[vdW-DF-cx+U+SOC] ceria (CeO2) in Fm-3m, W substituting for Ce, 1 in 16 (remark: doubtful: the moment doesn't fit the electron count, so bands are partly filled on this k-mesh): total spin moment per cell = 1.685 Bohr magnetons, maximum spin magnetic moment on a single atom = 0.750 Bohr magnetons, largest single-atom μ_orb (magnitude) = 0.139 Bohr magnetons
[optPBE-vdW] Pd₈SbTe₂(100) surface in C2/m, 14.2 Å thick film: DOS within ~0.2 eV of E_F = 0.454 states/eV per atom
[LDA] Ba₂MgAu₆Al intermetallic in R-3m, (10-10)-oriented surface, 7.9 Å thick film: DOS within ~0.2 eV of E_F = 0.376 states/eV per atom
[r2SCAN] CdFe₂O₄ (cadmium iron oxide) in I4₁/amd, neutral Cd vacancy, simulation box of 28 atoms: mean outward NN displacement Δr around the defect = 0.047 Å, maximum host-atom displacement = 0.067 Å
[r2SCAN] Sn₃BiTe₄ (tin bismuth telluride) in R-3m, (10-10)-oriented surface, 4.0 Å thick film (remark: doubtful: the cells may differ in a second way, such as a distortion that only some of them made, so their differences needn't come from the stated change): DOS within ~0.2 eV of E_F = 0.322 states/eV per atom
[LDA] CuAl₂Se₄ (copper aluminum selenide) in P-42m: DOS within ~0.4 eV of E_F = 0.466 states/eV per atom
[SevenNet-0+D3(BJ) (machine-learned potential)] Zr4SeS3 in C2: E_form = -1.53 eV atom⁻¹
[HSE06] Sr₃MgIn₂ intermetallic, slab model of the (110) surface, thickness ≈ 9 Å, Cd substituted for the outermost In: vacuum work function = 2.83 eV
[PBEsol+D3] Sr₂TeH₂ in I4/mmm: electron band mass = 0.38 m_0
[r2SCAN] NbMoSn4 in I4/mcm, Pb substituting for Sn, 1 in 16: DOS within ~0.4 eV of E_F = 0.570 states/eV per atom
[r2SCAN] chalcopyrite CuBS₂, As replacing Cu, 1 of 10 replaced: lattice constant a = 5.081 Å, length of lattice vector c = 8.934 Å, change in average atomic volume = 2.542 %
[optB88-vdW] TiNb₃C₂P₂ in P3m1, Bi replacing P (next to 3 Nb and 3 Ti), 1 of 8 replaced (remark: doubtful: it includes the strain energy of another functional's geometry): substitutional energy = 3.35 eV